* Re3Pt5 in Cmmm: r²SCAN near-Fermi-level density of states (DOS, window half-width ≈ 0.4 eV) 1.069 states/eV per atom
* TaNb3As2P2 in C2, (001) in-plane biaxial strain of +4.5%: r²SCAN distance from P to its farthest first-shell neighbor 2.694 Å, strain perpendicular to the (001) plane -1.837 %
* Ba4CaO5 in I4/m: SCAN+rVV10 cell volume per atom 19.5 Å3/atom
* InSnCu2 in P-6m2: PET-OMat-S (machine-learned potential) cell volume per atom 19.2 Å3/atom